Relaxed structures from a DFT study of an adlayer of MeCp on Ir(100)

They can include metastable forms and reference structures, such as a clean host or a free molecule. Learned potentials proposed many of the starting structures, and made any amorphous part.

A slab (C6H7Ir125), relaxed in rev-vdW-DF2 with the first 75 atoms held:
138
Lattice="13.643 0 0 0 13.643 0 0 0 27.5" pbc="T T F"
Ir 0 0 6
Ir 2.729 0 6
Ir 5.457 0 6
Ir 8.186 0 6
Ir 10.914 0 6
Ir 0 2.729 6
Ir 2.729 2.729 6
Ir 5.457 2.729 6
Ir 8.186 2.729 6
Ir 10.914 2.729 6
Ir 0 5.457 6
Ir 2.729 5.457 6
Ir 5.457 5.457 6
Ir 8.186 5.457 6
Ir 10.914 5.457 6
Ir 0 8.186 6
Ir 2.729 8.186 6
Ir 5.457 8.186 6
Ir 8.186 8.186 6
Ir 10.914 8.186 6
Ir 0 10.914 6
Ir 2.729 10.914 6
Ir 5.457 10.914 6
Ir 8.186 10.914 6
Ir 10.914 10.914 6
Ir 1.364 1.364 7.929
Ir 4.093 1.364 7.929
Ir 6.822 1.364 7.929
Ir 9.55 1.364 7.929
Ir 12.279 1.364 7.929
Ir 1.364 4.093 7.929
Ir 4.093 4.093 7.929
Ir 6.822 4.093 7.929
Ir 9.55 4.093 7.929
Ir 12.279 4.093 7.929
Ir 1.364 6.822 7.929
Ir 4.093 6.822 7.929
Ir 6.822 6.822 7.929
Ir 9.55 6.822 7.929
Ir 12.279 6.822 7.929
Ir 1.364 9.55 7.929
Ir 4.093 9.55 7.929
Ir 6.822 9.55 7.929
Ir 9.55 9.55 7.929
Ir 12.279 9.55 7.929
Ir 1.364 12.279 7.929
Ir 4.093 12.279 7.929
Ir 6.822 12.279 7.929
Ir 9.55 12.279 7.929
Ir 12.279 12.279 7.929
Ir 0 0 9.859
Ir 2.729 0 9.859
Ir 5.457 0 9.859
Ir 8.186 0 9.859
Ir 10.914 0 9.859
Ir 0 2.729 9.859
Ir 2.729 2.729 9.859
Ir 5.457 2.729 9.859
Ir 8.186 2.729 9.859
Ir 10.914 2.729 9.859
Ir 0 5.457 9.859
Ir 2.729 5.457 9.859
Ir 5.457 5.457 9.859
Ir 8.186 5.457 9.859
Ir 10.914 5.457 9.859
Ir 0 8.186 9.859
Ir 2.729 8.186 9.859
Ir 5.457 8.186 9.859
Ir 8.186 8.186 9.859
Ir 10.914 8.186 9.859
Ir 0 10.914 9.859
Ir 2.729 10.914 9.859
Ir 5.457 10.914 9.859
Ir 8.186 10.914 9.859
Ir 10.914 10.914 9.859
Ir 1.367 1.359 11.804
Ir 4.094 1.361 11.809
Ir 6.82 1.362 11.821
Ir 9.551 1.361 11.819
Ir 12.283 1.361 11.818
Ir 1.365 4.091 11.804
Ir 4.092 4.092 11.805
Ir 6.819 4.095 11.819
Ir 9.556 4.1 11.803
Ir 12.278 4.089 11.83
Ir 1.361 6.825 11.807
Ir 4.091 6.825 11.807
Ir 6.821 6.825 11.82
Ir 9.547 6.823 11.831
Ir 12.265 6.807 11.831
Ir 1.364 9.55 11.811
Ir 12.283 9.547 11.806
Ir 4.09 9.552 11.811
Ir 6.815 9.553 11.804
Ir 9.55 9.552 11.803
Ir 1.365 12.276 11.811
Ir 4.092 12.277 11.811
Ir 6.819 12.281 11.809
Ir 9.549 12.279 11.806
Ir 12.282 12.278 11.808
Ir 0.002 -0.001 13.631
Ir 2.729 -0.001 13.63
Ir 5.457 0 13.632
Ir 0.025 2.722 13.63
Ir 2.729 2.726 13.628
Ir 5.44 2.728 13.63
Ir 0.03 5.455 13.628
Ir 2.729 5.458 13.627
Ir 5.436 5.458 13.627
Ir -0.001 8.185 13.632
Ir 2.728 8.184 13.63
Ir 5.457 8.188 13.63
Ir 8.179 8.213 13.63
Ir 10.914 8.217 13.628
Ir -0.001 10.913 13.629
Ir 2.728 10.914 13.629
Ir 5.457 10.914 13.63
Ir 8.184 10.915 13.628
Ir 10.915 10.915 13.627
Ir 8.186 13.626 13.631
Ir 10.916 13.624 13.628
Ir 8.198 2.742 13.667
Ir 10.905 2.713 13.667
Ir 8.168 5.448 13.672
Ir 10.947 5.485 13.736
C 8.785 3.362 15.641
C 10.272 3.147 15.674
C 8.536 4.851 15.71
C 10.898 4.481 15.772
C 9.875 5.487 15.761
H 11.892 4.629 16.192
H 10.007 6.492 16.163
H 10.666 2.325 16.281
H 8.174 2.735 16.305
H 6.495 4.874 16.43
H 7.334 6.439 16.584
C 7.463 5.35 16.654
H 7.739 5.095 17.694

A slab (C6H7Ir125), relaxed in rev-vdW-DF2 with the first 75 atoms held:
138
Lattice="13.643 0 0 0 13.643 0 0 0 27.5" pbc="T T F"
Ir 0 0 6
Ir 2.729 0 6
Ir 5.457 0 6
Ir 8.186 0 6
Ir 10.914 0 6
Ir 0 2.729 6
Ir 2.729 2.729 6
Ir 5.457 2.729 6
Ir 8.186 2.729 6
Ir 10.914 2.729 6
Ir 0 5.457 6
Ir 2.729 5.457 6
Ir 5.457 5.457 6
Ir 8.186 5.457 6
Ir 10.914 5.457 6
Ir 0 8.186 6
Ir 2.729 8.186 6
Ir 5.457 8.186 6
Ir 8.186 8.186 6
Ir 10.914 8.186 6
Ir 0 10.914 6
Ir 2.729 10.914 6
Ir 5.457 10.914 6
Ir 8.186 10.914 6
Ir 10.914 10.914 6
Ir 1.364 1.364 7.929
Ir 4.093 1.364 7.929
Ir 6.822 1.364 7.929
Ir 9.55 1.364 7.929
Ir 12.279 1.364 7.929
Ir 1.364 4.093 7.929
Ir 4.093 4.093 7.929
Ir 6.822 4.093 7.929
Ir 9.55 4.093 7.929
Ir 12.279 4.093 7.929
Ir 1.364 6.822 7.929
Ir 4.093 6.822 7.929
Ir 6.822 6.822 7.929
Ir 9.55 6.822 7.929
Ir 12.279 6.822 7.929
Ir 1.364 9.55 7.929
Ir 4.093 9.55 7.929
Ir 6.822 9.55 7.929
Ir 9.55 9.55 7.929
Ir 12.279 9.55 7.929
Ir 1.364 12.279 7.929
Ir 4.093 12.279 7.929
Ir 6.822 12.279 7.929
Ir 9.55 12.279 7.929
Ir 12.279 12.279 7.929
Ir 0 0 9.859
Ir 2.729 0 9.859
Ir 5.457 0 9.859
Ir 8.186 0 9.859
Ir 10.914 0 9.859
Ir 0 2.729 9.859
Ir 2.729 2.729 9.859
Ir 5.457 2.729 9.859
Ir 8.186 2.729 9.859
Ir 10.914 2.729 9.859
Ir 0 5.457 9.859
Ir 2.729 5.457 9.859
Ir 5.457 5.457 9.859
Ir 8.186 5.457 9.859
Ir 10.914 5.457 9.859
Ir 0 8.186 9.859
Ir 2.729 8.186 9.859
Ir 5.457 8.186 9.859
Ir 8.186 8.186 9.859
Ir 10.914 8.186 9.859
Ir 0 10.914 9.859
Ir 2.729 10.914 9.859
Ir 5.457 10.914 9.859
Ir 8.186 10.914 9.859
Ir 10.914 10.914 9.859
Ir 6.837 1.347 11.833
Ir 1.365 1.368 11.808
Ir 4.096 1.368 11.807
Ir 9.553 1.363 11.828
Ir 12.282 1.368 11.819
Ir 1.367 4.094 11.811
Ir 4.093 4.093 11.811
Ir 6.818 4.09 11.806
Ir 9.552 4.095 11.804
Ir 12.285 4.097 11.803
Ir 1.365 6.821 11.811
Ir 4.092 6.819 11.811
Ir 6.818 6.821 11.808
Ir 9.552 6.822 11.806
Ir 12.282 6.824 11.809
Ir 1.362 9.548 11.809
Ir 4.09 9.543 11.803
Ir 6.818 9.547 11.818
Ir 9.549 9.549 11.819
Ir 12.28 9.548 11.821
Ir 1.364 12.278 11.807
Ir 4.092 12.278 11.804
Ir 6.819 12.273 11.832
Ir 9.542 12.287 11.804
Ir 12.283 12.279 11.819
Ir 0.019 0.002 13.629
Ir 2.729 0.001 13.627
Ir 5.428 -0.001 13.63
Ir 0.002 2.731 13.63
Ir 2.73 2.728 13.63
Ir 5.457 2.728 13.631
Ir 8.186 2.76 13.626
Ir 10.924 2.753 13.627
Ir 0 5.457 13.63
Ir 2.729 5.457 13.629
Ir 5.459 5.456 13.63
Ir 8.185 5.459 13.627
Ir 10.917 5.458 13.628
Ir 0 8.186 13.632
Ir 2.728 8.186 13.63
Ir 5.454 8.185 13.631
Ir 8.185 8.166 13.627
Ir 10.915 8.17 13.632
Ir 0.017 10.915 13.632
Ir 2.728 10.912 13.627
Ir 5.428 10.908 13.629
Ir 8.192 10.894 13.667
Ir 10.903 10.932 13.667
Ir 10.922 13.636 13.665
Ir 8.166 0.039 13.754
C 10.303 11.563 15.64
C 8.833 11.266 15.679
C 10.444 13.061 15.675
C 8.133 12.555 15.779
C 9.079 13.64 15.825
H 9.47 2.082 16.234
H 7.115 12.634 16.162
H 8.478 10.413 16.267
H 10.957 10.981 16.302
H 11.246 13.482 16.296
C 8.85 1.255 16.615
H 7.797 1.568 16.588
H 9.136 1.076 17.667

A slab (C6H7Ir125), relaxed in rev-vdW-DF2 with the first 75 atoms held:
138
Lattice="13.643 0 0 0 13.643 0 0 0 27.5" pbc="T T F"
Ir 0 0 6
Ir 2.729 0 6
Ir 5.457 0 6
Ir 8.186 0 6
Ir 10.914 0 6
Ir 0 2.729 6
Ir 2.729 2.729 6
Ir 5.457 2.729 6
Ir 8.186 2.729 6
Ir 10.914 2.729 6
Ir 0 5.457 6
Ir 2.729 5.457 6
Ir 5.457 5.457 6
Ir 8.186 5.457 6
Ir 10.914 5.457 6
Ir 0 8.186 6
Ir 2.729 8.186 6
Ir 5.457 8.186 6
Ir 8.186 8.186 6
Ir 10.914 8.186 6
Ir 0 10.914 6
Ir 2.729 10.914 6
Ir 5.457 10.914 6
Ir 8.186 10.914 6
Ir 10.914 10.914 6
Ir 1.364 1.364 7.929
Ir 4.093 1.364 7.929
Ir 6.822 1.364 7.929
Ir 9.55 1.364 7.929
Ir 12.279 1.364 7.929
Ir 1.364 4.093 7.929
Ir 4.093 4.093 7.929
Ir 6.822 4.093 7.929
Ir 9.55 4.093 7.929
Ir 12.279 4.093 7.929
Ir 1.364 6.822 7.929
Ir 4.093 6.822 7.929
Ir 6.822 6.822 7.929
Ir 9.55 6.822 7.929
Ir 12.279 6.822 7.929
Ir 1.364 9.55 7.929
Ir 4.093 9.55 7.929
Ir 6.822 9.55 7.929
Ir 9.55 9.55 7.929
Ir 12.279 9.55 7.929
Ir 1.364 12.279 7.929
Ir 4.093 12.279 7.929
Ir 6.822 12.279 7.929
Ir 9.55 12.279 7.929
Ir 12.279 12.279 7.929
Ir 0 0 9.859
Ir 2.729 0 9.859
Ir 5.457 0 9.859
Ir 8.186 0 9.859
Ir 10.914 0 9.859
Ir 0 2.729 9.859
Ir 2.729 2.729 9.859
Ir 5.457 2.729 9.859
Ir 8.186 2.729 9.859
Ir 10.914 2.729 9.859
Ir 0 5.457 9.859
Ir 2.729 5.457 9.859
Ir 5.457 5.457 9.859
Ir 8.186 5.457 9.859
Ir 10.914 5.457 9.859
Ir 0 8.186 9.859
Ir 2.729 8.186 9.859
Ir 5.457 8.186 9.859
Ir 8.186 8.186 9.859
Ir 10.914 8.186 9.859
Ir 0 10.914 9.859
Ir 2.729 10.914 9.859
Ir 5.457 10.914 9.859
Ir 8.186 10.914 9.859
Ir 10.914 10.914 9.859
Ir 1.366 1.361 11.807
Ir 4.096 1.361 11.807
Ir 6.835 1.377 11.831
Ir 9.553 1.363 11.833
Ir 12.278 1.363 11.821
Ir 1.366 4.095 11.805
Ir 4.092 4.094 11.805
Ir 6.823 4.096 11.828
Ir 9.546 4.086 11.803
Ir 12.28 4.091 11.82
Ir 1.364 6.825 11.808
Ir 4.091 6.827 11.805
Ir 6.817 6.825 11.818
Ir 9.549 6.826 11.818
Ir 12.281 6.824 11.821
Ir 12.282 9.548 11.809
Ir 1.366 9.552 11.811
Ir 4.092 9.553 11.811
Ir 6.819 9.551 11.808
Ir 9.551 9.55 11.806
Ir 1.368 12.278 11.811
Ir 4.093 12.279 11.811
Ir 6.816 12.282 11.806
Ir 9.551 12.277 11.803
Ir 12.285 12.277 11.804
Ir 2.729 0.002 13.63
Ir 5.458 0 13.632
Ir 0.024 2.728 13.626
Ir 2.729 2.728 13.627
Ir 5.429 2.731 13.628
Ir 0.017 5.459 13.63
Ir 2.728 5.46 13.628
Ir 5.433 5.463 13.631
Ir 0 8.186 13.631
Ir 2.729 8.186 13.63
Ir 5.455 8.187 13.631
Ir 8.184 8.205 13.628
Ir 10.915 8.203 13.631
Ir 0.001 10.914 13.63
Ir 2.729 10.915 13.629
Ir 5.458 10.915 13.629
Ir 8.185 10.914 13.627
Ir 10.916 10.915 13.627
Ir 0.001 13.641 13.63
Ir 8.186 13.61 13.628
Ir 10.921 13.614 13.63
Ir 8.153 2.706 13.731
Ir 10.94 2.737 13.681
Ir 10.903 5.447 13.665
Ir 8.195 5.468 13.665
C 10.314 4.848 15.644
C 10.621 3.373 15.72
C 8.818 5.005 15.668
C 9.315 2.684 15.758
C 8.245 3.643 15.761
H 9.219 1.666 16.137
H 7.269 3.454 16.21
H 10.896 5.504 16.306
H 8.392 5.801 16.29
H 12.674 3.417 16.397
H 11.885 1.83 16.585
C 11.725 2.916 16.646
H 11.465 3.175 17.688

A slab (C6H7Ir125), relaxed in rev-vdW-DF2 with the first 75 atoms held:
138
Lattice="13.643 0 0 0 13.643 0 0 0 27.5" pbc="T T F"
Ir 0 0 6
Ir 2.729 0 6
Ir 5.457 0 6
Ir 8.186 0 6
Ir 10.914 0 6
Ir 0 2.729 6
Ir 2.729 2.729 6
Ir 5.457 2.729 6
Ir 8.186 2.729 6
Ir 10.914 2.729 6
Ir 0 5.457 6
Ir 2.729 5.457 6
Ir 5.457 5.457 6
Ir 8.186 5.457 6
Ir 10.914 5.457 6
Ir 0 8.186 6
Ir 2.729 8.186 6
Ir 5.457 8.186 6
Ir 8.186 8.186 6
Ir 10.914 8.186 6
Ir 0 10.914 6
Ir 2.729 10.914 6
Ir 5.457 10.914 6
Ir 8.186 10.914 6
Ir 10.914 10.914 6
Ir 1.364 1.364 7.929
Ir 4.093 1.364 7.929
Ir 6.822 1.364 7.929
Ir 9.55 1.364 7.929
Ir 12.279 1.364 7.929
Ir 1.364 4.093 7.929
Ir 4.093 4.093 7.929
Ir 6.822 4.093 7.929
Ir 9.55 4.093 7.929
Ir 12.279 4.093 7.929
Ir 1.364 6.822 7.929
Ir 4.093 6.822 7.929
Ir 6.822 6.822 7.929
Ir 9.55 6.822 7.929
Ir 12.279 6.822 7.929
Ir 1.364 9.55 7.929
Ir 4.093 9.55 7.929
Ir 6.822 9.55 7.929
Ir 9.55 9.55 7.929
Ir 12.279 9.55 7.929
Ir 1.364 12.279 7.929
Ir 4.093 12.279 7.929
Ir 6.822 12.279 7.929
Ir 9.55 12.279 7.929
Ir 12.279 12.279 7.929
Ir 0 0 9.859
Ir 2.729 0 9.859
Ir 5.457 0 9.859
Ir 8.186 0 9.859
Ir 10.914 0 9.859
Ir 0 2.729 9.859
Ir 2.729 2.729 9.859
Ir 5.457 2.729 9.859
Ir 8.186 2.729 9.859
Ir 10.914 2.729 9.859
Ir 0 5.457 9.859
Ir 2.729 5.457 9.859
Ir 5.457 5.457 9.859
Ir 8.186 5.457 9.859
Ir 10.914 5.457 9.859
Ir 0 8.186 9.859
Ir 2.729 8.186 9.859
Ir 5.457 8.186 9.859
Ir 8.186 8.186 9.859
Ir 10.914 8.186 9.859
Ir 0 10.914 9.859
Ir 2.729 10.914 9.859
Ir 5.457 10.914 9.859
Ir 8.186 10.914 9.859
Ir 10.914 10.914 9.859
Ir 1.367 1.371 11.804
Ir 4.094 1.367 11.808
Ir 6.821 1.365 11.823
Ir 9.552 1.367 11.819
Ir 12.284 1.368 11.818
Ir 1.365 4.096 11.811
Ir 4.091 4.094 11.811
Ir 6.818 4.091 11.808
Ir 9.55 4.095 11.805
Ir 12.282 4.095 11.808
Ir 1.364 6.822 11.811
Ir 4.09 6.82 11.811
Ir 6.815 6.819 11.804
Ir 9.549 6.821 11.804
Ir 12.283 6.825 11.807
Ir 1.361 9.546 11.807
Ir 4.091 9.547 11.808
Ir 6.818 9.545 11.818
Ir 9.546 9.551 11.83
Ir 12.264 9.566 11.833
Ir 1.365 12.28 11.804
Ir 4.091 12.279 11.805
Ir 6.818 12.277 11.819
Ir 9.556 12.273 11.803
Ir 12.278 12.283 11.831
Ir 0.027 0.007 13.63
Ir 2.729 0.002 13.627
Ir 5.439 -0.001 13.63
Ir 0.003 2.73 13.631
Ir 2.729 2.729 13.63
Ir 5.458 2.728 13.631
Ir 8.186 2.746 13.631
Ir 10.916 2.75 13.627
Ir -0.001 5.459 13.63
Ir 2.728 5.458 13.629
Ir 5.457 5.457 13.63
Ir 8.183 5.457 13.628
Ir 10.915 5.457 13.627
Ir -0.001 8.187 13.632
Ir 2.727 8.187 13.63
Ir 5.456 8.183 13.631
Ir 8.179 8.16 13.63
Ir 10.912 8.156 13.629
Ir 0.03 10.916 13.63
Ir 2.728 10.914 13.627
Ir 5.437 10.913 13.627
Ir 10.907 0.021 13.667
Ir 8.167 10.922 13.665
Ir 10.941 10.886 13.739
Ir 8.201 13.627 13.667
C 8.578 11.55 15.67
C 8.767 13.05 15.678
C 10.26 13.278 15.672
C 9.915 10.932 15.775
C 10.914 11.961 15.776
H 10.065 9.936 16.191
H 11.921 11.837 16.173
H 10.645 0.468 16.273
H 7.761 11.144 16.28
H 6.879 0.004 16.576
H 8.124 1.277 16.582
C 7.956 0.195 16.689
H 8.255 13.54 17.712

A slab (C6H7Ir125), relaxed in rev-vdW-DF2 with the first 75 atoms held:
138
Lattice="13.643 0 0 0 13.643 0 0 0 27.5" pbc="T T F"
Ir 0 0 6
Ir 2.729 0 6
Ir 5.457 0 6
Ir 8.186 0 6
Ir 10.914 0 6
Ir 0 2.729 6
Ir 2.729 2.729 6
Ir 5.457 2.729 6
Ir 8.186 2.729 6
Ir 10.914 2.729 6
Ir 0 5.457 6
Ir 2.729 5.457 6
Ir 5.457 5.457 6
Ir 8.186 5.457 6
Ir 10.914 5.457 6
Ir 0 8.186 6
Ir 2.729 8.186 6
Ir 5.457 8.186 6
Ir 8.186 8.186 6
Ir 10.914 8.186 6
Ir 0 10.914 6
Ir 2.729 10.914 6
Ir 5.457 10.914 6
Ir 8.186 10.914 6
Ir 10.914 10.914 6
Ir 1.364 1.364 7.929
Ir 4.093 1.364 7.929
Ir 6.822 1.364 7.929
Ir 9.55 1.364 7.929
Ir 12.279 1.364 7.929
Ir 1.364 4.093 7.929
Ir 4.093 4.093 7.929
Ir 6.822 4.093 7.929
Ir 9.55 4.093 7.929
Ir 12.279 4.093 7.929
Ir 1.364 6.822 7.929
Ir 4.093 6.822 7.929
Ir 6.822 6.822 7.929
Ir 9.55 6.822 7.929
Ir 12.279 6.822 7.929
Ir 1.364 9.55 7.929
Ir 4.093 9.55 7.929
Ir 6.822 9.55 7.929
Ir 9.55 9.55 7.929
Ir 12.279 9.55 7.929
Ir 1.364 12.279 7.929
Ir 4.093 12.279 7.929
Ir 6.822 12.279 7.929
Ir 9.55 12.279 7.929
Ir 12.279 12.279 7.929
Ir 0 0 9.859
Ir 2.729 0 9.859
Ir 5.457 0 9.859
Ir 8.186 0 9.859
Ir 10.914 0 9.859
Ir 0 2.729 9.859
Ir 2.729 2.729 9.859
Ir 5.457 2.729 9.859
Ir 8.186 2.729 9.859
Ir 10.914 2.729 9.859
Ir 0 5.457 9.859
Ir 2.729 5.457 9.859
Ir 5.457 5.457 9.859
Ir 8.186 5.457 9.859
Ir 10.914 5.457 9.859
Ir 0 8.186 9.859
Ir 2.729 8.186 9.859
Ir 5.457 8.186 9.859
Ir 8.186 8.186 9.859
Ir 10.914 8.186 9.859
Ir 0 10.914 9.859
Ir 2.729 10.914 9.859
Ir 5.457 10.914 9.859
Ir 8.186 10.914 9.859
Ir 10.914 10.914 9.859
Ir 1.366 1.362 11.821
Ir 4.09 1.362 11.809
Ir 6.819 1.357 11.803
Ir 9.546 1.362 11.818
Ir 12.278 1.364 11.819
Ir 1.369 4.093 11.819
Ir 4.093 4.093 11.807
Ir 6.82 4.092 11.804
Ir 9.548 4.087 11.832
Ir 12.271 4.101 11.804
Ir 1.367 6.825 11.819
Ir 4.094 6.825 11.808
Ir 6.825 6.825 11.807
Ir 9.565 6.804 11.833
Ir 12.281 6.82 11.828
Ir 9.547 9.548 11.807
Ir 1.37 9.554 11.803
Ir 4.096 9.551 11.811
Ir 6.822 9.551 11.811
Ir 12.28 9.552 11.804
Ir 1.368 12.281 11.809
Ir 4.094 12.278 11.811
Ir 6.82 12.276 11.811
Ir 9.546 12.278 11.808
Ir 12.28 12.279 11.806
Ir 2.729 0 13.632
Ir 5.457 0 13.63
Ir 8.183 -0.001 13.631
Ir 2.745 2.729 13.632
Ir 5.457 2.726 13.627
Ir 8.157 2.721 13.629
Ir 2.748 5.459 13.629
Ir 5.458 5.458 13.627
Ir 8.156 5.457 13.63
Ir 0.009 8.21 13.627
Ir 2.731 8.188 13.63
Ir 5.458 8.185 13.629
Ir 8.186 8.185 13.631
Ir 10.915 8.217 13.626
Ir 0.002 10.915 13.628
Ir 2.729 10.915 13.63
Ir 5.458 10.914 13.629
Ir 8.188 10.913 13.63
Ir 10.914 10.916 13.627
Ir 0.001 13.627 13.632
Ir 10.913 13.623 13.627
Ir 10.921 2.708 13.668
Ir 13.633 2.746 13.667
Ir 0.007 5.451 13.665
Ir 10.895 5.496 13.753
C 13.035 3.378 15.64
C 11.568 3.072 15.68
C 13.169 4.876 15.675
C 10.861 4.356 15.777
C 11.799 5.449 15.823
H 9.841 4.43 16.157
H 12.178 7.534 16.245
H 11.217 2.216 16.266
H 0.05 2.799 16.302
H 0.324 5.301 16.297
C 11.562 6.701 16.619
H 10.507 7.008 16.594
H 11.847 6.517 17.671

A slab (C12H14Ir125), relaxed in rev-vdW-DF2 with the first 75 atoms held:
151
Lattice="13.643 0 0 0 13.643 0 0 0 27.5" pbc="T T F"
Ir 0 0 6
Ir 2.729 0 6
Ir 5.457 0 6
Ir 8.186 0 6
Ir 10.914 0 6
Ir 0 2.729 6
Ir 2.729 2.729 6
Ir 5.457 2.729 6
Ir 8.186 2.729 6
Ir 10.914 2.729 6
Ir 0 5.457 6
Ir 2.729 5.457 6
Ir 5.457 5.457 6
Ir 8.186 5.457 6
Ir 10.914 5.457 6
Ir 0 8.186 6
Ir 2.729 8.186 6
Ir 5.457 8.186 6
Ir 8.186 8.186 6
Ir 10.914 8.186 6
Ir 0 10.914 6
Ir 2.729 10.914 6
Ir 5.457 10.914 6
Ir 8.186 10.914 6
Ir 10.914 10.914 6
Ir 1.364 1.364 7.929
Ir 4.093 1.364 7.929
Ir 6.822 1.364 7.929
Ir 9.55 1.364 7.929
Ir 12.279 1.364 7.929
Ir 1.364 4.093 7.929
Ir 4.093 4.093 7.929
Ir 6.822 4.093 7.929
Ir 9.55 4.093 7.929
Ir 12.279 4.093 7.929
Ir 1.364 6.822 7.929
Ir 4.093 6.822 7.929
Ir 6.822 6.822 7.929
Ir 9.55 6.822 7.929
Ir 12.279 6.822 7.929
Ir 1.364 9.55 7.929
Ir 4.093 9.55 7.929
Ir 6.822 9.55 7.929
Ir 9.55 9.55 7.929
Ir 12.279 9.55 7.929
Ir 1.364 12.279 7.929
Ir 4.093 12.279 7.929
Ir 6.822 12.279 7.929
Ir 9.55 12.279 7.929
Ir 12.279 12.279 7.929
Ir 0 0 9.859
Ir 2.729 0 9.859
Ir 5.457 0 9.859
Ir 8.186 0 9.859
Ir 10.914 0 9.859
Ir 0 2.729 9.859
Ir 2.729 2.729 9.859
Ir 5.457 2.729 9.859
Ir 8.186 2.729 9.859
Ir 10.914 2.729 9.859
Ir 0 5.457 9.859
Ir 2.729 5.457 9.859
Ir 5.457 5.457 9.859
Ir 8.186 5.457 9.859
Ir 10.914 5.457 9.859
Ir 0 8.186 9.859
Ir 2.729 8.186 9.859
Ir 5.457 8.186 9.859
Ir 8.186 8.186 9.859
Ir 10.914 8.186 9.859
Ir 0 10.914 9.859
Ir 2.729 10.914 9.859
Ir 5.457 10.914 9.859
Ir 8.186 10.914 9.859
Ir 10.914 10.914 9.859
Ir 1.366 1.365 11.805
Ir 4.091 1.363 11.803
Ir 6.82 1.36 11.829
Ir 9.543 1.373 11.798
Ir 12.286 1.366 11.816
Ir 1.366 4.095 11.805
Ir 4.093 4.096 11.805
Ir 6.829 4.074 11.823
Ir 9.55 4.092 11.817
Ir 12.285 4.098 11.812
Ir 1.365 6.818 11.804
Ir 4.093 6.818 11.807
Ir 6.814 6.815 11.811
Ir 9.551 6.826 11.813
Ir 12.275 6.84 11.821
Ir 1.367 9.55 11.802
Ir 4.092 9.548 11.806
Ir 6.813 9.549 11.816
Ir 9.559 9.544 11.799
Ir 12.283 9.555 11.833
Ir 1.366 12.283 11.799
Ir 4.091 12.274 11.8
Ir 6.817 12.28 11.826
Ir 9.549 12.275 11.825
Ir 12.278 12.274 11.83
Ir 0.019 0 13.631
Ir 0.018 2.732 13.625
Ir 2.728 2.729 13.626
Ir 5.425 2.727 13.627
Ir 0.001 5.46 13.629
Ir 2.729 5.456 13.628
Ir 5.457 5.454 13.631
Ir 8.18 5.467 13.621
Ir 10.919 5.451 13.62
Ir 0.031 8.184 13.628
Ir 2.728 8.185 13.626
Ir 5.441 8.182 13.628
Ir 0.034 10.92 13.629
Ir 2.729 10.915 13.626
Ir 5.437 10.914 13.631
Ir 2.728 13.641 13.627
Ir 5.429 13.637 13.631
Ir 8.192 -0.001 13.668
Ir 10.905 0.037 13.665
Ir 10.93 2.725 13.663
Ir 8.153 2.763 13.739
Ir 10.93 8.144 13.733
Ir 8.182 8.188 13.659
Ir 8.187 10.879 13.663
Ir 10.915 10.928 13.685
C 10.321 0.667 15.635
C 8.751 10.248 15.643
C 8.841 0.402 15.675
C 10.519 2.167 15.698
C 8.711 8.742 15.66
C 10.193 10.643 15.695
C 8.171 1.71 15.778
C 9.154 2.754 15.76
C 10.123 8.254 15.784
C 10.984 9.419 15.761
H 12.015 9.403 16.115
H 7.163 1.823 16.175
H 8.984 3.744 16.186
H 10.958 0.084 16.316
H 9.892 6.167 16.265
H 7.958 8.267 16.303
H 8.047 10.767 16.308
H 10.503 11.521 16.267
H 8.468 13.215 16.286
H 12.549 2.24 16.449
H 11.674 3.784 16.58
H 11.518 6.816 16.608
C 10.444 7.049 16.627
C 11.567 2.692 16.657
H 11.282 2.438 17.695
H 10.141 7.24 17.673
